Computed values

Calculations on Hf2Cr2C3 (C2/m) with r²SCAN yield a rigidity modulus of 146 GPa and a tensile modulus of 349 GPa. With r2SCAN+rVV10, we obtain for Li2ZnGaAlS5 (C222, no. 21) a rigidity modulus of 27 GPa and a tensile modulus of 70 GPa. Calculations on NiSnO3 (R3c, no. 161) with r2SCAN+U yield a rigidity modulus of 93 GPa and a tensile modulus of 241 GPa. Calculations on Y2Cu15 (R-3m, no. 166) with r²SCAN yield a rigidity modulus of 36 GPa and a tensile modulus of 98 GPa.